formula & symmetry & theory & remark & result \\
\hline
orthorhombic Ti-Fe compound Ti2Fe7 & Fmmm & PBEsol & - & spin polarisation near the Fermi level 4.34 % \\
monoclinic Li2LaSbTe3S & Pm & r2SCAN & doubtful & mean electron mass 0.44 m_e \\